Calculated properties

Ba₈SrCa₃N₄Bi₄ in I4/mmm was studied in PBEsol, where its ΔE_mix vs. P4/mmm Ba₂SrNBi and P4/mmm Ba₂CaNBi equals 0.612 meV per atom.
Within HSE06, Ba₄SrCaN₂Bi₂ in Cmmm (remark: doubtful: it includes the strain energy of another functional's geometry) is found to have a ΔE_mix vs. P4/mmm Ba₂SrNBi and P4/mmm Ba₂CaNBi of -2.980 meV per atom.